Computed values

When W-site Mo (MoW) in tungstenite (tungsten disulfide) (P63/mmc, #194) (2H stacking, cell parameters taken from experiment, defect charge 0) is calculated with DFT-r2SCAN (remark: such values missed their lab check, which had only other elements), the initial-state S 2p binding-energy shift from the perfect crystal (mean over 6 atoms 2.4 Å from the defect's centre) is -0.02 eV, the initial-state W 4f binding-energy shift from the perfect crystal (mean over 6 atoms 3.2 Å from the defect's centre) is 0.01 eV and the initial-state S 2p binding-energy shift from the perfect crystal (mean over 3 atoms 4.0 Å from the defect's centre) is 0.00 eV.
We ran DFT-r2SCAN on S-site O (OS) in 2H-molybdenum disulphide (P63/mmc, #194) (2H stacking, cell parameters taken from experiment, defect charge 0) (remark: such values missed their lab check, which had only other elements) and found that its initial-state S 2p binding-energy shift from the perfect crystal (mean over 5 atoms 4.1 Å from the defect's centre) is 0.05 eV.